Computed values

## NaBO2 (sodium metaborate) (space group Cc)
DFT-PBEsol results
ΔE_f: -2.26 eV/atom
measured: NaBO2 (R-3c): formation enthalpy -977 kJ/mol (298 K)

## O11 Sb1 Sc1 Ti4 (space group Cm)
DFT-HSE06 results
ΔE_f: -2.91 eV/atom

## In1 La1 Si1 (space group P63/mmc)
DFT-PBEsol results
ΔE_f: -0.54 eV/atom

## Te1 Ti5 (space group C2/m)
DFT-HSE06 results
ΔE_f: -0.26 eV/atom

## C3 Hf1 Nb2 (space group P-3m1)
SevenNet-l3i5 (machine-learned potential) results
ΔE_f: -0.71 eV/atom

## Ba1 Bi1 Br1 Sr1 (space group R-3m)
optB88-vdW results
ΔE_f: -1.59 eV/atom

## CoGe2 (cobalt digermanide) (space group Fm-3m)
LAK results
remark: doubtful: it includes the strain energy of another functional's geometry
ΔE_f: 0.16 eV/atom

## KSrBi (space group F-43m)
DFT-PBEsol results
ΔE_f: -0.64 eV/atom

## B1 In3 P3 Sb1 (space group P3m1)
DFT (LDA) results
remark: doubtful: it includes the strain energy of another functional's geometry
ΔE_f: 0.24 eV/atom

## Ca2 Fe1 N2 (space group C2/m)
MACE-MPA-0 (machine-learned potential) results
remark: not the ground state
ΔE_f: -0.77 eV/atom

## ScCo4Au (space group F-43m)
DFT-HSE06 results
ΔE_f: -0.34 eV/atom

## ordered Mg0.5Zn0.5Te (space group I-42d)
DFT-HSE06 results
ΔE_f: -0.81 eV/atom

## Ag1 Cu7 (space group Fm-3m)
vdW-DF-cx results
ΔE_f: 0.07 eV/atom

## Ag4 Sc3 Y1 (space group P4/mmm)
DFT-r2SCAN results
ΔE_f: -0.29 eV/atom

## MgCdHgZnTe4 (space group Pm)
DFT-HSE06 results
ΔE_f: -0.62 eV/atom

## Ag1 Au1 Co2 Si4 Sr2 (space group C222)
r²SCAN+rVV10 results
ΔE_f: -0.36 eV/atom

## Au2 Ba2 In1 (space group Immm)
r²SCAN+SOC results
ΔE_f: -0.72 eV/atom

## ordered Mg0.25Hg0.5Zn0.25O (space group Cm)
DFT-r2SCAN results
ΔE_f: -1.22 eV/atom

## B1 Ca3 N3 (space group P4/mmm)
rSCAN results
remark: doubtful: it includes the strain energy of another functional's geometry
ΔE_f: -1.30 eV/atom

## Hg1 N2 (space group C2/m)
DFT-PBEsol results
ΔE_f: 0.10 eV/atom

## N2 Sr1 Ti1 (space group R-3m)
DFT-r2SCAN results
ΔE_f: -1.37 eV/atom

## O6 Ru2 Sr1 (space group P-31m)
DFT-PBEsol results
ΔE_f: -1.55 eV/atom

## Ir1 Rb1 S2 (space group R-3m)
DFT-HSE06 results
ΔE_f: -0.84 eV/atom

## CaGa2SiN4 (space group I-42m)
r²SCAN+D3(BJ) results
ΔE_f: -1.00 eV/atom

## C4 Ta1 Ti2 W1 (space group Pmm2)
rev-vdW-DF2 results
ΔE_f: -0.19 eV/atom

## Ba1 Ca2 S3 (space group Immm)
SevenNet-l3i5 (machine-learned potential) results
ΔE_f: -2.02 eV/atom

## Cu1 In3 P2 Se2 (space group P-4m2)
r²SCAN+rVV10 results
ΔE_f: -0.44 eV/atom

## Mo2Cu (space group I4/mmm)
DFT-r2SCAN results
ΔE_f: 0.30 eV/atom

## Cu1 Mg1 Ni1 Zn1 (space group F-43m)
DFT-PBEsol results
ΔE_f: -0.13 eV/atom

## Mo1 V5 (space group Cmmm)
DFT-HSE06 results
ΔE_f: -0.06 eV/atom

## Cu2 Ir1 (space group Cmcm)
DFT (LDA) results
ΔE_f: 0.16 eV/atom

## Sr4SbTe2Cl (space group I4/mmm)
DFT-PBEsol results
ΔE_f: -1.67 eV/atom